formula, symmetry, functional, remark, electron band mass [mₑ]
BeZn3Te3S, Cm, BLYP, -, 0.16
tetragonal SnGeS4, P-42c, DFT-PBEsol, -, 0.23
La2Si2O7, C2/m, DFT (r2SCAN), -, 0.68
trigonal KLiBe2Sb2, P-3m1, DFT (r2SCAN), -, 0.38
monoclinic Mg4Zn2S4TeSe, Cm, DFT-PBEsol, -, 0.20
InAl2PAs2, Cm, MN15-L, doubtful, 0.33
rhombohedral Rb2I2Br3Cl, R3m, DFT-PBEsol, -, 0.94
trigonal InGa7Se6S2, P3m1, mTASK, -, 0.26
tetragonal Ag2ZnSiS4, I-42m, DFT (r2SCAN), -, 0.23
monoclinic Pb2Ti3O8, C2/m, DFT-PBEsol, -, 1.28
tetragonal ZnSiN2, I-42d, DFT (r2SCAN), -, 0.33
rhombohedral Li2TiTeO6, R3, r2SCAN+D3(BJ)-ATM, doubtful, 1.25
rhombohedral LuInS2, R3m, DFT-PBEsol, -, 0.32
tetragonal YLuPSbO8, I-4m2, DFT (r2SCAN), -, 0.62
tetragonal MgCdZn2O4, I-4m2, DFT (LDA), -, 0.21
trigonal Ba3HfSn2O9, P-3m1, mBEEF, -, 0.31